First-principles data

[PBEsol] NbNi₂Sn (110) (Fm3̄m, No. 225), 8.7 Å film: surface energy = 1.51 J/m2
[vdW-DF3-opt2] NSnY₂ (112̄0) (P6₃/mmc, No. 194), 8.7 Å film (remark: doubtful: it includes the strain energy of another functional's geometry): surface energy = 1.38 J/m2
[r2SCAN] Mg2SeTe (I-42d), (110) surface, 8.8 Å film: surface energy = 0.44 J/m2
[r2SCAN] Co₂Ge₂ScZn (112̄0) (P3̄m1, No. 164), 4.0 Å film: surface energy = 1.61 J/m2
[PBEsol] K2MnH6 (Fm-3m), (110) surface, 11.4 Å film: surface energy = 0.20 J/m2
[PBEsol] MoNbW₃ (010) (Fmm2, No. 42), 4.5 Å film: surface energy = 3.18 J/m2
[HSE06] BiCoCuSn (112̄0) (P3m1, No. 156), 4.1 Å film (remark: doubtful: it includes the strain energy of another functional's geometry): surface energy = 0.87 J/m2
[MACE-MPA-0 (machine-learned potential)] Ag₂In₄LaPd (101̄0) (R3̄m, No. 166), 6.7 Å film: surface energy = 0.70 J/m2
[LDA] Ba₂HfS₂Se₂ (100) (I4/mmm, No. 139), 12.3 Å film (remark: doubtful: it includes the strain energy of another functional's geometry): surface energy = 0.64 J/m2
[HSE06] MnNi₅ (101̄0) (P6̄2m, No. 189), 3.7 Å film (remark: doubtful: it includes the strain energy of another functional's geometry): surface energy = 1.71 J/m2
[HSE06] Au₆CuIn₂ (110) (P4₂/mnm, No. 136), 12.5 Å film (remark: doubtful: it includes the strain energy of another functional's geometry): surface energy = 0.89 J/m2
[HSE06] MoIr (P4/mmm), (101) surface, 8.9 Å film (remark: doubtful: it includes the strain energy of another functional's geometry): surface energy = 2.86 J/m2
[r2SCAN+SOC] AuPt (100) (Cmmm, No. 65), 5.6 Å film: surface energy = 1.92 J/m2
[SCAN] TlSe-type STl (101), 7.7 Å film (remark: doubtful: it includes the strain energy of another functional's geometry): surface energy = 0.39 J/m2
[r2SCAN+D3(BJ)-ATM+SOC] In₄La₅Sr (110) (P4/mmm, No. 123), 11.0 Å film (remark: doubtful: it includes the strain energy of another functional's geometry): surface energy = 0.82 J/m2
[r2SCAN+SOC] Hf2ZrNbN4 (P-6m2), (11-20) surface, 4.6 Å film (remark: doubtful: it includes the strain energy of another functional's geometry): surface energy = 2.51 J/m2